Si0.5Ge0.5(100) with Si-OH and Ge-H on every dimer, zigzagging between the two sides of the row, reaction O-H* + Ru(tmm)(CO)3 → O-Ru(CO)3(tmm·H)* (Ru(tmm)(CO)3 = tricarbonyl(trimethylenemethane)ruthenium), 1.22 nm² periodic slab, gas held at 10 Pa by transition-state theory on ωB97M-V//r2SCAN+rVV10 (remark: r2SCAN+rVV10 missed its lab check on sticking probabilities; a lower path may exist; one random arrangement of the alloy; the saddle covers only part of the step; the saddle may be that of another motion) → Arrhenius activation energy for reaction from the adsorbed state (250 °C) 1.16 eV, log10 of the forward rate constant from the adsorbed state (s⁻¹) at 250 °C 0.9, base-10 logarithm of the reverse rate coefficient in s⁻¹ at 250 °C 0.3, log10 of the site-normalized forward reaction rate in s⁻¹ at 250 °C, treating the reaction as irreversible -7.7
Cu (100), bare, HfCl4 adsorbed on a full inhibitor layer of butanethiol (bound by BuSH → C4H9S* + ½ H2; 5.9 per nm²), less one molecule per cell,, 1.01 nm² supercell by transition-state theory on r2SCAN+rVV10 (remark: not checked against measurements; the adsorbed precursor has a lower state, perhaps behind a barrier; the reference layer relaxed to a lower form; with estimated vibrations) → log10(k_des/s⁻¹) for molecular desorption at 150 °C 12.6
a-HfO2 slab with 6.7 surface OH per nm², reaction O-H* + HfCl4 → O-HfCl3* + HCl at a full inhibitor layer of pinacolborane (bound by HBpin + H* → BC6H12O2* + H2; 3.3 per nm²), less one molecule per cell,, 1.19 nm² supercell by HSE06-D3(BJ)//r2SCAN+rVV10 (remark: not checked against measurements; one patch of a glass that a learned potential made; the top may be a constrained point on the way into the layer) → transition-state energy relative to the separated reactants -0.70 eV, change in transition-state energy on inhibition, inhibited minus uninhibited, most favourable site on each surface 1.07 eV
amorphous MoO3 slab with a surface OH density of 4.1 per nm², modeling the native oxide on molybdenum, reaction Ru(tmm)(CO)3 → Ru(tmm)(CO)2* + CO (Ru(tmm)(CO)3 = tricarbonyl(trimethylenemethane)ruthenium) at a full inhibitor layer of pyridine (bound by pyridine → C5H4N* + H*; 2.0 per nm²), 1.46 nm² periodic slab, gas held at 10 Pa by transition-state theory on r2SCAN+rVV10 (remark: not checked against measurements; its electronic state is in doubt; one patch of a glass that a learned potential made; with estimated vibrations) → base-10 logarithm of the reverse rate coefficient in s⁻¹ at 250 °C 9.0, Arrhenius-form activation energy for release of the gaseous product from the surface at 250 °C 0.30 eV, log10 of the attempt frequency for desorption of the volatile product in s⁻¹ at 250 °C 14.2, lg(k_des/s⁻¹) for gaseous product desorption, T = 250 °C 11.3, log10 of the reactive sticking coefficient at 250 °C -13.2
bare W(110), reaction [C4H9S]* + ZrCl4 → Cl* + [C4H9S]ZrCl3 at a full inhibitor layer of butanethiol (bound by BuSH → C4H9S* + ½ H2; 6.1 per nm²), 1.48 nm² cell, gas at 10 Pa by transition-state theory on r2SCAN+rVV10 (remark: not checked against measurements; from a constrained structure, not a true saddle; the final products' energy is unknown; the top may be a constrained point on the way into the layer; with estimated vibrations) → log₁₀ of the net reaction rate per surface site (s⁻¹) at 150 °C, side reactions ignored -41.6, log₁₀ of the net reaction rate per surface site (s⁻¹) at 250 °C, side reactions ignored -33.7, log₁₀ of the net reaction rate per surface site (s⁻¹) at 350 °C, side reactions ignored -28.3
TiN (100), bare, reaction [C5H9O2]* + Mo(CO)6 → [C5H9O2]Mo(CO)5* + CO at a full inhibitor layer of pivalic acid (bound by tBuCOOH → C5H9O2* + ½ H2; 3.9 per nm²), 1.78 nm² supercell by optB88-vdW//r2SCAN+rVV10 (remark: not checked against measurements; from a constrained structure, not a true saddle; the reference layer relaxed to a lower form) → transition-state energy relative to the separated reactants 5.16 eV
bare Rh(111), tetrakis(dimethylamido)hafnium adsorbed on a full inhibitor layer of (dimethylamino)trimethylsilane (bound by SiMe3(NMe2) → SiC5H14N* + ½ H2; 2.0 per nm²), 0.99 nm² cell, gas at 10 Pa by transition-state theory on r2SCAN+rVV10 (remark: not checked against measurements; r2SCAN+rVV10's magnetism here may be an artefact; with estimated vibrations) → log10 of the equilibrium fractional coverage by the intact molecule at 250 °C, ignoring reactions -6.2
β-Si3N4(0001) with 6.0 Si-H and 6.0 NH per nm², reaction N-H* + Hf(NMe2)4 → N-Hf(NMe2)3* + HNMe2 (Hf(NMe2)4 = tetrakis(dimethylamido)hafnium), 1.50 nm² cell by r2SCAN+rVV10 → d_Hf-N (new bond, product state) 2.19 Å